Computed values

r²SCAN+rVV10 predicts that the reaction O-InMe2* + H2O → O-InMe(OH)* + CH4 (co-reactant's ligand exchange; following O-H* + InMe3 → O-InMe2* + CH4; the grafted In is bonded to one O and one OH of the surface) on hydroxylated wurtzite ZnO(0001) (5.6 bridging OH nm⁻²) (1.08 nm² simulation cell) (remark: the polar slab has an unscreened field) has a length of the new In-O bond in the product of 2.19 Å.

r²SCAN+rVV10 predicts that the reaction O-H* + In(acac)3 → O-In(acac)2* + Hacac (first ligand exchange) on OH-covered a-InGaZnO4 with 6.9 OH nm⁻² (1.16 nm² simulation cell) (remark: one patch of a glass that a learned potential made) has a length of the new In-O bond in the product of 2.09 Å.